Calculated properties

[HSE06 on r2SCAN geometries] a-InGaZnO₄ (cooling rate 3 K/ps), O atom (bonded to 2 In and 2 Zn; 3.70 Å from the defect) at an O vacancy holding one H (charge -1; as H on metal; the missing O was bonded to 3 In; nearest metals In at 1.6 Å, In at 2.1 Å, In at 2.2 Å, Ga at 2.9 Å and Ga at 3.5 Å) (remark: such values missed their lab check; a learned potential made the glass; metals trap two of the electrons, and in HSE06 such forms are almost never as stable as charge +1): quadrupole coupling C_Q of ¹⁷O = 2.82 MHz
[B2GP-PLYP-D3(BJ)//ωB97X-D3(BJ)] the gas-phase dissociative ionization e⁻ + SiF2(NCO) → SiF(NCO) + F⁺ + 2 e⁻ (remark: not checked against measurements): thermochemical threshold energy at 0 K = 22.04 eV